With HSE06 + spin-orbit coupling, we obtain for holes in Ba2GaSbO [P21/m] an absolute Seebeck coefficient S(T = 900 K) at doping level N = 1e+18 cm⁻³ of -68 μV K⁻¹, an absolute Seebeck coefficient S(T = 900 K) at doping level N = 1e+19 cm⁻³ of 301 μV K⁻¹, an absolute Seebeck coefficient S(T = 900 K) at doping level N = 1e+20 cm⁻³ of 243 μV K⁻¹ and an absolute Seebeck coefficient S(T = 900 K) at doping level N = 1e+21 cm⁻³ of 69 μV K⁻¹.

With r²SCAN+rVV10, we obtain for ordered BaSe0.2S0.8 [Immm] (calculated at 600 K) a median heat-carrier MFP of 34 nm, a κ-weighted median phonon speed of 1.9 km/s and a median τ of heat-carrying phonons of 14 ps.

Calculations on Mg4B6O12S [I-43m] with r2SCAN yield a band center of the strongest IR absorption of 875 cm⁻¹, an intensity of the strongest IR band of 13285 km/mol, a summed IR intensity ΣI_IR of 20699 km/mol and a maximum polar-mode LO frequency ω_LO of 1157 cm⁻¹.

Calculations on holes in CaAgSb [Pnma] with r²SCAN + spin-orbit coupling (remark: The undoped crystal's own electrons and holes change the coefficient by 10 μV/K or more up to 10¹⁸ per cm³ at 300 K, up to 10¹⁹ at 600 K and up to 10¹⁹ at 900 K, and the second set's often at heavier doping and lower temperature too. Those values hang on the gap, and on giving electrons and holes the same relaxation time. r2SCAN usually makes a gap too narrow. HSE06 gives these bands a gap of 0.33 eV) yield an absolute Seebeck coefficient S(T = 900 K) at doping level N = 1e+18 cm⁻³ of 13 μV K⁻¹, an absolute Seebeck coefficient S(T = 900 K) at doping level N = 1e+19 cm⁻³ of 50 μV K⁻¹ and an absolute Seebeck coefficient S(T = 900 K) at doping level N = 1e+20 cm⁻³ of 107 μV K⁻¹.

Calculations on ordered W0.5Mo0.5O3 [Amm2] with r²SCAN + spin-orbit coupling yield an intrinsic σ/τ along the a axis at 900 K of 0.00059 ×10¹⁸ per Ω m s, a σ_bb/τ at zero doping and T = 900 K of 0.00022 ×10¹⁸ per Ω m s and a relaxation-time-normalized electrical conductivity of the undoped crystal parallel to the c axis at 900 K of 0.00023 ×10¹⁸ per Ω m s.

With r²SCAN + spin-orbit coupling, we obtain for SrAl2H2 [P-3m1] (remark: The undoped crystal's own electrons and holes change the coefficient by 10 μV/K or more up to 10²⁰ per cm³ at 300 K, up to 10²⁰ at 600 K and up to 10²⁰ at 900 K, and the second set's often at heavier doping and lower temperature too. Those values, of which some even have their sign reversed, hang on the overlap, and on giving electrons and holes the same relaxation time. r2SCAN can close a real gap. HSE06 gives these bands no gap) an intrinsic charge-carrier density (n_i, 300 K) of 1.7e+20 cm^-3, an intrinsic charge-carrier density (n_i, 600 K) of 1.9e+20 cm^-3 and an intrinsic charge-carrier density (n_i, 900 K) of 2.2e+20 cm^-3.

With r2SCAN, we obtain for AgVTeO6 [P-31c] (remark: has imaginary modes; may be too low, without LO-TO splitting) a largest phonon frequency in the Brillouin zone of 713 cm⁻¹.

With r²SCAN + spin-orbit coupling, we obtain for positive charge carriers (holes) in famatinite Cu3SbS4 (remark: The undoped crystal's own electrons and holes change the coefficient by 10 μV/K or more up to 10²¹ per cm³ at 300 K, up to 10²¹ at 600 K and up to 10²¹ at 900 K, and the second set's often at heavier doping and lower temperature too. Those values hang on the overlap, and on giving electrons and holes the same relaxation time. r2SCAN can close a real gap. HSE06 gives these bands a gap of 0.43 eV) a (PF/τ)_max (300 K) of 9.7 ×10¹⁰ W/(m K² s), a (PF/τ)_max (600 K) of 29 ×10¹⁰ W/(m K² s) and a (PF/τ)_max (900 K) of 42 ×10¹⁰ W/(m K² s).

With r²SCAN+U and HSE06, we obtain for Mn2Mo3O8 [P63mc] (remark: signs depend on the cell's orientation) a d15 coefficient of 5.3 pC/N, a d31 coefficient of 0.5 pC/N and a d33 coefficient of 0.4 pC/N.

With r2SCAN, we obtain for Sr2Ta2O7 [C2/m] a vibrational free energy F_vib at T = 50 K of 62 meV/atom, a vibrational free energy F_vib at T = 100 K of 59 meV/atom, a vibrational free energy F_vib at T = 200 K of 47 meV/atom, a vibrational free energy F_vib at T = 298 K of 26 meV/atom, a vibrational free energy F_vib at T = 600 K of -74 meV/atom and a vibrational free energy F_vib at T = 1000 K of -263 meV/atom.

With HSE06 + spin-orbit coupling, we obtain for electrons in the conduction band of Na3Sn2ClF6 [R-3c] an absolute Seebeck coefficient S(T = 600 K) at doping level N = 1e+18 cm⁻³ of -651 μV K⁻¹, an absolute Seebeck coefficient S(T = 600 K) at doping level N = 1e+19 cm⁻³ of -453 μV K⁻¹, an absolute Seebeck coefficient S(T = 600 K) at doping level N = 1e+20 cm⁻³ of -255 μV K⁻¹ and an absolute Seebeck coefficient S(T = 600 K) at doping level N = 1e+21 cm⁻³ of -82 μV K⁻¹.

With r2SCAN, we obtain for YPd3S4 [Pm-3n] a mean phonon frequency ⟨ω⟩ for Y atoms of 95 cm⁻¹, a mean phonon frequency ⟨ω⟩ for Pd atoms of 135 cm⁻¹ and a mean phonon frequency ⟨ω⟩ for S atoms of 268 cm⁻¹.